Computed values

Calculations on GaAlN2 (P3m1) with PBEsol yield a volume of 10.9 Å³ per atom. With PBEsol, we obtain for wurtzite CdSe (P63mc) (-3% biaxial strain in the (0001) plane, other dimensions held) a calculated Eg^dir of 0.547 eV. Experiment gives unstrained CdSe (P63mc) a band gap of 1.74 eV (300 K). Calculations on tetragonal AlCo2Ta (P4/mmm, No. 123) with PBEsol yield a ΔHf of -0.41 eV per atom. With PET-OMat-S (machine-learned potential), we obtain for Hf2CuAl (P4/mmm) an elastic constant C44 of 69.35 GPa, a ν_VRH of 0.328, a speed of sound (longitudinal, polycrystalline) of 4.095 km/s, a transverse acoustic velocity vT in polycrystalline form of 2.074 km/s and a Debye temperature from elastic constants of 265.4 K. Calculations on tetragonal Al2InScN4 (P4mm, No. 99) with PBE0 (remark: doubtful: the step to a band edge, which was taken from another method's bands, may not hold here) yield a calculated bandgap energy of 2.44 eV. With r2SCAN, we obtain for 2H-elemental silicon (+0.5% strain applied along the [11-20] axis) an elastic strain energy of 0.284 meV per atom and a stress along the uniaxial loading direction (positive for tension) of 0.907 GPa. With PBEsol, we obtain for trigonal SnCuAuPd2 (P3m1, No. 156) a ΔHf of -0.13 eV per atom. Calculations on cubic columbium carbide (+1.6% biaxial strain parallel to (111), zero out-of-plane strain) with PET-OMat-S (machine-learned potential) yield a lowest zone-center optical phonon frequency (negative if imaginary) of 450.9 1/cm. Calculations on L12 LaSn3 (Pm-3m) with r2SCAN yield a ΔHf of -0.57 eV per atom. In experiments on it, the formation enthalpy is -60.25 kcal/mol, or -0.6532 eV/atom (AuCu3 type, 298 K, DTA). Calculations on TaRhCo2 (P4/mmm) with PBEsol yield a Debye temperature from elastic constants of 485.5 K. Calculations on Na2O (Fm-3m) (at 5 GPa) with PBE+D3(BJ) yield an effective mass of electrons of 0.35 m_0. Calculations on hexagonal TiZrN2 (P-6m2, No. 187) (cell parameters taken from ZrMoN2) with r2SCAN yield a (ρλ)_ab of 15.69 10⁻¹⁶ Ω m² and a product of resistivity and electron mean free path along the c direction of 7.054 10⁻¹⁶ Ω m².